Simulation summary

Formula, Symmetry, System, Functional, Remark, Result
As2GaPd7, I4/mmm, "neutral missing As atom, 30-atom supercell", r2SCAN, -, DOS near E_F (about ±0.4 eV) 0.368 states/eV per atom
Ti6Mo2SiC3, C2, "neutral Mo vacancy, 24-atom cell", PBEsol, -, DOS near E_F (about ±0.4 eV) 0.777 states/eV per atom
As2Ga3In3N3P, P1, -, HSE06, -, DOS near E_F (about ±0.4 eV) 0.099 states/eV per atom
AsSc2Te, P63/mmc, "neutral As self-interstitial, 32-atom supercell", HSEsol, "doubtful: the average over energy may be far from the value at the Fermi level itself, and can even change the other way", DOS near E_F (about ±0.4 eV) 0.386 states/eV per atom
AlNi, I41/amd, -, optB86b-vdW, -, DOS near E_F (about ±0.4 eV) 0.275 states/eV per atom
CaFe4Sb12 skutterudite, -, -, r2SCAN, -, DOS near E_F (about ±0.4 eV) 0.426 states/eV per atom; near-E_F spin polarization -81.93 %; largest atomic spin magnetic moment 0.793 μ_B
AuLaSi3Y, Fmmm, -, HISS, -, DOS near E_F (about ±0.4 eV) 0.262 states/eV per atom
SiSrZn, P63/mmc, "neutral missing Sr atom, 24-atom supercell", r²SCAN+SOC, -, DOS near E_F (about ±0.4 eV) 0.396 states/eV per atom
CHf3N2, P4/mmm, -, r2SCAN, -, DOS near E_F (about ±0.4 eV) 0.238 states/eV per atom
Ag2Al2Zn3, C2/m, "neutral Zn antisite on the Ag site, 28-atom supercell", r²SCAN+D4+SOC, -, DOS near E_F (about ±0.4 eV) 0.304 states/eV per atom
YCu6O8Cl, Fm-3m, "neutral Y interstitial, 32-atom cell", PBEsol, -, DOS near E_F (about ±0.4 eV) 0.389 states/eV per atom
Ba3LaO9Sn2, P-3m1, "substitutional Al on the Sn site, 1/4 substitution", PBEsol, -, DOS near E_F (about ±0.4 eV) 0.690 states/eV per atom
SiTi, Cmmm, "neutral missing Si atom, 32-atom supercell", vdW-DF-cx, -, DOS near E_F (about ±0.4 eV) 0.674 states/eV per atom
B2 MnNi, Pm-3m, -, PBEsol, -, DOS near E_F (about ±0.4 eV) 0.801 states/eV per atom; near-E_F spin polarization -41.11 %; largest atomic spin magnetic moment 3.430 μ_B
F18Nb2TaZn3, Immm, -, BEEF-vdW, "doubtful: the average over energy may be far from the value at the Fermi level itself, and can even change the other way", DOS near E_F (about ±0.4 eV) 1.019 states/eV per atom
Mo2S7SeV2, P3m1, "substitutional Sc on the Mo site (site 1 of 2), 1/6 substitution", HSE06+D3(BJ), -, DOS near E_F (about ±0.4 eV) 0.106 states/eV per atom; near-E_F spin polarization 1.73 %; net magnetic moment of the simulation cell (spin only) 6.054 μ_B; largest atomic spin magnetic moment 1.051 μ_B